DFT results

HLE16 gives the (001) surface of Tl2ReCl2Br4 (C2/m) (11.8 Å film) (remark: not the ground state) an ionization potential (IP) of 7.92 eV.
HSE06 predicts that the (100) facet of rubidium sodium lanthanum fluoride Rb2NaLaF6 (I4/m) (12.7 Å slab) has an ionization potential (IP) of 7.81 eV.
r2SCAN+rVV10 gives the (110) facet of zirconium rhodium arsenide ZrRhAs (F-43m) (10.7 Å slab) an ionization potential (IP) of 3.93 eV.
PBEsol predicts that the (10-10) facet of sodium lanthanum selenide NaLaSe2 (R-3m) (12.5 Å slab) has an ionization potential (IP) of 4.65 eV.
optB88-vdW gives the (111) facet of C (Fd-3m) (hydrogen-terminated film, 4.1 Å thick) an ionization potential (IP) of 4.40 eV.
HSE06 predicts that the (100) facet of MgHg4STe4 (I-4m2) (4.5 Å slab) has an ionization potential (IP) of 5.64 eV.
rVV10 gives a freestanding sheet of MoSeTe (Pnnm) (2 layers thick) an ionization potential (IP) of 5.03 eV.
HSE06 predicts that the (110) facet of strontium lead selenide SrPbSe2 (P4/mmm) (12.3 Å slab) has an ionization potential (IP) of 4.50 eV.
r²SCAN predicts that the (11-20) surface of In2Ga2AsSb3 (P3m1) (8.8 Å film) has an ionization potential (IP) of 5.02 eV.
rev-vdW-DF2 gives a sheet of YHBrI (R3m) (1 layer) (remark: doubtful) an ionization potential (IP) of 6.42 eV.
PBEsol predicts that the (100) facet of Cd5STe4 (I-4m2) (4.5 Å slab) has an ionization potential (IP) of 5.33 eV.
HSE06 predicts that the (10-10) facet of lead aluminum zirconium oxide PbAl2ZrO6 (P-3m1) (9.0 Å slab) has an ionization potential (IP) of 5.67 eV.
r2SCAN+D4 gives the (100) facet of BaZnOS (Pca21) (15.6 Å slab) an ionization potential (IP) of 4.39 eV.
r2SCAN+D3(BJ) predicts that the (001) surface of MgB2C2 (Pnnm) (9.7 Å film) has an ionization potential (IP) of 5.26 eV.
r²SCAN predicts that the (110) facet of arsenopyrite-type FeAsTe (8.2 Å slab) has an ionization potential (IP) of 4.69 eV.
TM predicts that a sheet of ZrBrCl has an ionization potential (IP) of 4.41 eV.
HSE06 gives the (110) facet of tin molybdenum oxide SnMoO4 (I41md) (4.7 Å slab) (remark: not the ground state) an ionization potential (IP) of 7.30 eV.
HISS gives a neutral F vacancy (next to 1 Ni) in a sheet of NiBi2F8 (33-atom cell) (remark: doubtful) an ionization potential (IP) of 5.96 eV.
MS-B86bl gives the (110) facet of potassium silver telluride KAg3Te2 (C2/m) (13.0 Å slab) an ionization potential (IP) of 4.03 eV.
r²SCAN predicts that the (100) facet of Al5As3Sb2 (Imm2) (8.3 Å slab) has an ionization potential (IP) of 5.42 eV.
MGGAC predicts that a freestanding sheet of TeSe2 (R-3m) (2 layers thick) has an ionization potential (IP) of 5.90 eV.
LDA gives a freestanding sheet of SiBiTe3 an ionization potential (IP) of 5.55 eV.
LDA predicts that the neutral point defect Se_S in a sheet of Pb3CdSSe3 (32 atoms/cell) (remark: doubtful) has an ionization potential (IP) of 4.91 eV.
LDA gives a sheet of BiSbSe2Te (R3m) (1 layer) an ionization potential (IP) of 5.81 eV.
PBEsol predicts that the (100) surface of PbO2 (Pnma) (4.1 Å film) has an ionization potential (IP) of 7.13 eV.
HSEsol gives the neutral point defect V_Te in a sheet of AlGeTe3 (40 atoms/cell) an ionization potential (IP) of 5.79 eV.
HSE03 gives a freestanding sheet of BiSb3Se4Te2 (Cm) (1-layer slab) (remark: doubtful) an ionization potential (IP) of 5.82 eV.
r²SCAN gives the (010) facet of HgZn4SeTe4 (Cm) (6.4 Å slab) an ionization potential (IP) of 5.50 eV.
HSE06 predicts that the (001) surface of VNbO4 (I41/a) (10.1 Å film) has an ionization potential (IP) of 6.09 eV.
mTASK predicts that the (11-20) facet of lead selenide PbSe (P63/mmc) (4.2 Å slab) has an ionization potential (IP) of 4.87 eV.
SOGGA predicts that the (100) facet of magnesium actinium oxide MgAc2O4 (I4/mmm) (5.9 Å slab) has an ionization potential (IP) of 3.34 eV.
HISS+SOC predicts that the (010) surface of Pb3SnSe4 (C2/m) (10.7 Å film) has an ionization potential (IP) of 4.74 eV.